Compound  Case  Functional  Remark  E_def(surface) [eV]  Energy cost of distorting the adsorbate from its free geometry to its adsorbed geometry [eV]  E_int between the deformed adsorbate and surface [eV]  Change in nonlocal dispersion energy on adsorption [eV]  Change in zero-point energy upon adsorption [eV]  Highest adsorbate harmonic frequency [cm⁻¹]
XeF₂ adsorbed on amorphous HfO₂ (F: 6.7 nm⁻²)  non-dissociative adsorption, θ = 0.84 nm⁻²  r2SCAN+rVV10  one small patch, and a learned potential made the glass; the surface is metastable, as it has a lower form; at best metastable, as a reacted form is lower in r2SCAN+rVV10  0.18  0.10  -1.40  -0.19  0.03  566